Computed values

According to r2SCAN+rVV10, RbLuMgS3 (space group Cmcm) has an electron mass (along a) of 0.31 m_e, an electron mass (along c) of 1.1 m_e and an electron mass (along b) of 1.2 m_e.
According to r2SCAN+U shifted to the HSE06 gap, CsCr(CO3)2 (space group R-3, #148) has a refractive index at long wavelengths of 1.71, an electronic permittivity of 2.94, a refractive index at 589 nm of 1.74, a birefringence at long wavelengths of 0.194, a birefringence at 589 nm of 0.211 and a Abbe number of 36.